Within r2SCAN, Fe in an interstitial position (Fe_i) in hexagonal Ti4AlC3 (P63/mmc, hexagonal) is found to have a relaxation volume Ω_rel of an interstitial iron atom of 7.3 Å^3 and a net cell magnetic moment change ΔM for one added Fe atom of 2.11 μ_B.
Interstitial Fe in ThMg15 (P-6m2) was studied in r2SCAN, where its relaxation volume Ω_rel of an interstitial iron atom equals 10.4 Å^3 and its net cell magnetic moment change ΔM for one added Fe atom equals 1.37 μ_B.